First-principles data

Compound  System  Method  Remark  log10 of the net rate per site in s⁻¹ at 150 °C, ignoring competing reactions  log10 of the net rate per site in s⁻¹ at 250 °C, ignoring competing reactions  log10 of the net rate per site in s⁻¹ at 350 °C, ignoring competing reactions
non-crystalline SiO<sub>2</sub> with 4.1 surface OH groups per square nanometer  reaction O-H* + Ru(tmm)(CO)3 → O-Ru(CO)3(tmm·H)* (Ru(tmm)(CO)3 = tricarbonyl(trimethylenemethane)ruthenium) at a full inhibitor layer of trimethoxy(propyl)silane (bound by Si(nPr)(OMe)3 + H* → SiC5H13O2* + CH4O; 2.8 per nm²), less one molecule per cell,, A = 1.45 nm², P = 10 Pa  transition-state theory on HSE06-D3(BJ)//r²SCAN+rVV10  not checked against measurements; an unconfirmed saddle; one patch of a glass that a learned potential made; the product can fall back, so it assumes a further step that takes 1 s; the slab has a lower form; with estimated vibrations  -13.0  -13.2  -13.4